DFT results

When wz-Zn0.67Mg0.33O with a cation-site Ca concentration of 16.7% (zero stress, one Zn24Mg16Ca8O48 special quasirandom structure (SQS)) is calculated with GGA-PBEsol (remark: not checked against measurements), the square of the thickness-mode electromechanical coupling factor k_t is 21.4 %.
We ran DD-PBE0 on HSE06 geometries on a calcium–zinc defect pair (CaAl–ZnAl) in corundum (alumina) (charge -1, spin 1/2, about C1 symmetry, nucleus: Al with 6 O at 1.85 to 1.98 Å, 1.85 Å from the atom with the most spin) (remark: the isotropic part lacks core polarization) and found that its ²⁷Al isotropic hyperfine coupling constant is -14.6 MHz and its b(²⁷Al) = (A_∥ − A_iso)/2 is 0.76 MHz.